Calculated properties

crystal; space group; method; heat of formation [eV atom⁻¹]
YV3Fe4O12; C2/m, monoclinic; PBE+U; -2.15
ordered W0.25Mo0.75Te2; Pmm2, orthorhombic; rev-vdW-DF2; -0.20